Calculated properties

PET-OMat-S (machine-learned potential) run on VNbCN [P3m1], +3% biaxial strain in the (0001) plane finished: atomic volume = 10.4 Å³/atom
DFT (PBEsol) run on TiWO5 [Pmn21], +2.4% shear strain between [100] and [001] finished: strain-induced change in total energy = 0.428 meV/atom, shear stress = 0.438 GPa
LAK run on CdO [F-43m], -0.75% biaxial strain in the (001) plane finished: calculated electronic band gap = 0.17 eV; vs experiment: unstrained CdO (Fm-3m): optical gap = 2.3 eV
hybrid DFT (HSE06) run on ordered PbZr0.5Hf0.5O3 [P4/mmm] finished: calculated electronic band gap = 3.49 eV
DFT (LDA) run on silver gallium oxide [P4/mmm] (remark: doubtful) finished: electronic density of states near the Fermi level (within about 0.2 eV) = 0.189 states/eV per atom
PBE+D3(BJ) run on ordered GaTe0.5Se0.5 [R3m], +0.75% uniaxial strain along [1-100] finished: lowest q = 0 optical phonon frequency ν_opt (minus sign if imaginary) = 49.28 cm⁻¹
HSEsol run on MoWO5 [I4mm], at 3 GPa finished: calculated electronic band gap = 0.00 eV
DFT (LDA) run on β-In2Se3 [R-3m] (remark: doubtful) finished: electronic density of states near the Fermi level (within about 0.2 eV) = 0.131 states/eV per atom